Relaxed structures from a DFT study of EtOH adsorbed on hydroxylated α-Al2O3(1-102), with 4.1 terminal OH and 4.1 bridging OH per nm²

They can include metastable forms and reference structures, such as a clean host or a free molecule. Learned potentials proposed many of the starting structures, and made any amorphous part.

A slab (Al60C2H26O101), relaxed in r2SCAN+rVV10 with the first 65 atoms held:
189
Lattice="10.7983 0 0 0.6738 11.2722 0 0 0 34" pbc="T T F"
H 9.309 0.597 5
H 5.128 2.852 5.002
H 0.938 5.106 5
H 7.551 7.364 5.001
H 3.372 9.616 5.002
O 9.184 0.006 5.743
O 5 2.26 5.744
O 0.815 4.515 5.743
O 7.428 6.771 5.744
O 3.245 9.024 5.744
H 6.199 1.309 6.363
H 2.016 3.564 6.362
H 8.631 5.818 6.363
H 4.444 8.073 6.362
H 11.059 10.328 6.363
O 6.59 0.655 7.027
O 2.405 2.909 7.026
O 9.019 5.164 7.027
O 4.834 7.418 7.027
O 0.65 9.673 7.026
O 1.938 0.255 7.116
O 8.552 2.51 7.116
O 4.368 4.764 7.116
O 10.981 7.018 7.116
O 6.796 9.273 7.116
Al 8.48 0.653 7.254
Al 4.296 2.907 7.255
Al 10.91 5.162 7.255
Al 6.725 7.416 7.255
Al 2.541 9.671 7.255
Al 1.013 1.689 7.575
Al 7.627 3.944 7.575
Al 3.443 6.198 7.575
Al 10.056 8.452 7.575
Al 5.872 10.707 7.576
O 10.252 0.896 8.113
O 4.387 1.123 8.067
O 6.068 3.151 8.114
O 0.202 3.378 8.067
O 1.883 5.405 8.114
O 6.816 5.633 8.067
O 8.497 7.659 8.114
O 2.631 7.887 8.067
O 4.312 9.914 8.114
O 9.245 10.141 8.067
Al 2.867 0.288 8.807
Al 9.481 2.543 8.807
Al 5.297 4.797 8.807
Al 1.112 7.052 8.807
Al 7.726 9.306 8.807
Al 6.195 1.466 8.877
Al 2.01 3.721 8.877
Al 8.624 5.976 8.878
Al 4.439 8.23 8.877
Al 11.053 10.484 8.877
O 7.992 1.322 9.22
O 1.819 1.793 9.235
O 3.807 3.576 9.22
O 8.433 4.047 9.235
O 10.421 5.831 9.22
O 4.249 6.301 9.235
O 6.236 8.085 9.22
O 10.862 8.556 9.235
O 2.051 10.34 9.22
O 6.678 10.811 9.236
O 10.095 2.154 10.536
O 5.913 4.409 10.537
O 1.725 6.664 10.535
O 8.337 8.917 10.54
O 4.159 11.172 10.537
O 5.494 1.72 10.558
O 1.308 3.976 10.556
O 7.921 6.231 10.56
O 3.737 8.486 10.556
O 10.349 10.739 10.557
Al 8.586 0.923 10.901
Al 1.105 2.058 10.929
Al 4.405 3.177 10.9
Al 7.721 4.314 10.93
Al 11.015 5.433 10.9
Al 3.534 6.569 10.928
Al 6.836 7.694 10.904
Al 10.142 8.825 10.93
Al 2.647 9.943 10.901
Al 5.969 11.076 10.933
O 7.099 0.092 11.637
O 1.232 0.347 11.609
O 2.915 2.348 11.628
O 7.844 2.602 11.611
O 9.525 4.604 11.633
O 3.662 4.857 11.608
O 5.342 6.859 11.627
O 10.272 7.111 11.611
O 1.156 9.113 11.628
O 6.093 9.367 11.621
Al 3.047 0.635 12.307
Al 6.354 1.768 12.346
Al 9.652 2.889 12.309
Al 2.171 4.025 12.334
Al 5.469 5.147 12.304
Al 8.781 6.284 12.343
Al 1.279 7.403 12.305
Al 4.6 8.535 12.338
Al 7.896 9.658 12.339
Al 11.213 10.788 12.34
O 4.854 0.536 12.711
O 9.451 0.974 12.681
O 0.663 2.798 12.7
O 5.267 3.228 12.681
O 7.276 5.054 12.71
O 1.081 5.482 12.678
O 3.088 7.304 12.699
O 7.694 7.739 12.694
O 9.706 9.559 12.706
O 3.509 9.992 12.68
O 2.325 0.907 13.996
O 6.955 1.38 14.026
O 8.937 3.16 14
O 2.767 3.634 14.017
O 4.756 5.41 13.998
O 9.381 5.885 14.028
O 0.562 7.668 13.998
O 5.189 8.136 14.017
O 1.01 10.398 14.02
O 7.211 9.914 14.051
Al 8.746 1.219 14.362
Al 1.278 2.407 14.428
Al 4.562 3.48 14.357
Al 7.883 4.651 14.434
Al 0.388 5.736 14.355
Al 3.703 6.907 14.42
Al 7 8.025 14.381
Al 10.299 9.174 14.441
Al 2.802 10.256 14.353
Al 5.489 0.128 14.451
O 4.69 1.806 15.122
O 0.508 4.055 15.123
O 2.927 8.566 15.116
O 9.556 10.821 15.131
O 10.561 1.579 15.165
O 6.371 3.829 15.176
O 2.188 6.08 15.163
O 7.121 6.316 15.156
O 8.801 8.312 15.194
O 4.61 10.59 15.171
Al 3.137 1.01 15.649
Al 1.371 7.773 15.649
Al 9.747 3.256 15.654
Al 5.554 5.516 15.657
Al 8.039 10.026 15.848
Al 8.914 6.537 15.935
Al 6.461 2.044 15.979
Al 2.28 4.296 15.975
Al 4.664 8.806 15.951
Al 11.321 11.069 15.971
O 6.365 0.203 16.131
O 2.209 2.441 16.118
O 8.824 4.691 16.124
O 4.615 6.942 16.118
O 11.252 9.204 16.123
O 8.36 2.039 16.213
O 4.168 4.296 16.209
O 10.796 6.543 16.204
O 6.529 8.781 16.188
O 2.413 11.064 16.203
H 6.799 8.114 16.85
H 8.784 1.385 16.865
H 4.562 3.64 16.868
H 0.388 5.886 16.865
H 2.79 10.414 16.869
O 9.984 0.454 17.502
O 5.768 2.695 17.502
O 1.582 4.937 17.495
O 4.014 9.429 17.504
O 8.325 7.148 17.55
O 8.6 9.667 17.646
H 8.634 8.648 17.747
H 10.319 11.02 18.058
H 5.56 2.072 18.199
H 1.432 4.316 18.209
H 3.8 8.779 18.175
H 8.332 6.512 18.268
H 7.22 0.028 18.637
H 6.768 9.941 18.603
C 7.819 10.217 18.738
H 8.308 8.651 20.14
C 8.372 9.737 20.058
H 9.417 10.031 20.177
H 7.799 10.171 20.879

A slab (Al60C2H26O101), relaxed in r2SCAN+rVV10 with the first 65 atoms held:
189
Lattice="10.7983 0 0 0.6738 11.2722 0 0 0 34" pbc="T T F"
H 9.309 0.597 5
H 5.128 2.852 5.002
H 0.938 5.106 5
H 7.551 7.364 5.001
H 3.372 9.616 5.002
O 9.184 0.006 5.743
O 5 2.26 5.744
O 0.815 4.515 5.743
O 7.428 6.771 5.744
O 3.245 9.024 5.744
H 6.199 1.309 6.363
H 2.016 3.564 6.362
H 8.631 5.818 6.363
H 4.444 8.073 6.362
H 11.059 10.328 6.363
O 6.59 0.655 7.027
O 2.405 2.909 7.026
O 9.019 5.164 7.027
O 4.834 7.418 7.027
O 0.65 9.673 7.026
O 1.938 0.255 7.116
O 8.552 2.51 7.116
O 4.368 4.764 7.116
O 10.981 7.018 7.116
O 6.796 9.273 7.116
Al 8.48 0.653 7.254
Al 4.296 2.907 7.255
Al 10.91 5.162 7.255
Al 6.725 7.416 7.255
Al 2.541 9.671 7.255
Al 1.013 1.689 7.575
Al 7.627 3.944 7.575
Al 3.443 6.198 7.575
Al 10.056 8.452 7.575
Al 5.872 10.707 7.576
O 10.252 0.896 8.113
O 4.387 1.123 8.067
O 6.068 3.151 8.114
O 0.202 3.378 8.067
O 1.883 5.405 8.114
O 6.816 5.633 8.067
O 8.497 7.659 8.114
O 2.631 7.887 8.067
O 4.312 9.914 8.114
O 9.245 10.141 8.067
Al 2.867 0.288 8.807
Al 9.481 2.543 8.807
Al 5.297 4.797 8.807
Al 1.112 7.052 8.807
Al 7.726 9.306 8.807
Al 6.195 1.466 8.877
Al 2.01 3.721 8.877
Al 8.624 5.976 8.878
Al 4.439 8.23 8.877
Al 11.053 10.484 8.877
O 7.992 1.322 9.22
O 1.819 1.793 9.235
O 3.807 3.576 9.22
O 8.433 4.047 9.235
O 10.421 5.831 9.22
O 4.249 6.301 9.235
O 6.236 8.085 9.22
O 10.862 8.556 9.235
O 2.051 10.34 9.22
O 6.678 10.811 9.236
O 10.094 2.155 10.535
O 5.908 4.408 10.54
O 1.73 6.663 10.537
O 8.34 8.918 10.536
O 4.157 11.172 10.537
O 5.492 1.722 10.56
O 1.308 3.977 10.557
O 7.92 6.23 10.557
O 3.738 8.483 10.558
O 10.35 10.739 10.556
Al 8.585 0.924 10.9
Al 1.105 2.061 10.928
Al 4.407 3.185 10.904
Al 7.713 4.316 10.93
Al 11.016 5.434 10.901
Al 3.54 6.567 10.933
Al 6.83 7.686 10.902
Al 10.148 8.821 10.929
Al 2.65 9.94 10.9
Al 5.965 11.077 10.931
O 7.096 0.095 11.633
O 1.232 0.348 11.608
O 2.913 2.349 11.627
O 7.843 2.602 11.611
O 9.525 4.604 11.628
O 3.663 4.858 11.621
O 5.343 6.855 11.636
O 10.275 7.111 11.609
O 1.159 9.111 11.628
O 6.088 9.365 11.611
Al 3.04 0.638 12.304
Al 6.351 1.775 12.343
Al 9.648 2.894 12.305
Al 2.171 4.026 12.338
Al 5.466 5.149 12.339
Al 8.783 6.279 12.34
Al 1.292 7.399 12.307
Al 4.598 8.531 12.346
Al 7.896 9.652 12.309
Al 11.214 10.789 12.334
O 4.846 0.545 12.71
O 9.45 0.973 12.678
O 0.658 2.795 12.699
O 5.265 3.23 12.694
O 7.277 5.05 12.706
O 1.08 5.483 12.68
O 3.099 7.299 12.711
O 7.695 7.737 12.681
O 9.706 9.561 12.7
O 3.512 9.992 12.681
O 2.327 0.901 13.998
O 6.951 1.375 14.028
O 8.931 3.159 13.998
O 2.76 3.627 14.017
O 9.379 5.888 14.02
O 0.569 7.67 13.996
O 5.199 8.143 14.026
O 7.181 9.923 14
O 1.011 10.397 14.017
O 4.782 5.405 14.05
Al 5.454 0.142 14.434
Al 8.757 1.227 14.355
Al 1.274 2.397 14.42
Al 4.57 3.516 14.38
Al 7.87 4.665 14.441
Al 0.372 5.747 14.353
Al 6.99 7.982 14.362
Al 10.32 9.17 14.428
Al 2.807 10.243 14.357
Al 3.733 6.891 14.451
O 0.498 4.057 15.116
O 7.126 6.312 15.131
O 2.934 8.569 15.123
O 9.55 10.818 15.123
O 10.557 1.571 15.163
O 4.691 1.807 15.156
O 6.372 3.803 15.194
O 2.181 6.081 15.171
O 8.806 8.342 15.165
O 4.616 10.592 15.176
Al 9.74 3.264 15.649
Al 1.381 7.772 15.649
Al 3.124 1.007 15.657
Al 7.991 10.02 15.654
Al 5.61 5.517 15.848
Al 6.484 2.028 15.935
Al 2.234 4.296 15.951
Al 8.891 6.56 15.972
Al 4.705 8.807 15.979
Al 11.323 11.059 15.975
O 6.394 0.181 16.124
O 2.185 2.433 16.118
O 8.823 4.695 16.123
O 4.609 6.966 16.131
O 11.252 9.204 16.118
O 8.366 2.034 16.204
O 4.1 4.271 16.188
O 10.782 6.555 16.203
O 6.604 8.802 16.213
O 2.413 11.059 16.209
H 4.37 3.604 16.849
H 8.757 1.377 16.865
H 0.36 5.905 16.869
H 7.028 8.148 16.865
H 2.806 10.403 16.868
O 9.951 0.428 17.495
O 1.585 4.92 17.504
O 8.227 7.216 17.502
O 4.013 9.459 17.502
O 5.896 2.638 17.55
O 6.169 5.157 17.647
H 6.205 4.138 17.747
H 7.888 6.511 18.058
H 1.37 4.269 18.175
H 3.806 8.836 18.2
H 10.475 11.079 18.209
H 5.902 2.001 18.267
H 4.334 5.424 18.601
H 5.455 6.787 18.638
C 5.383 5.704 18.738
H 5.875 4.138 20.139
C 5.936 5.224 20.058
H 6.979 5.522 20.18
H 5.359 5.656 20.878
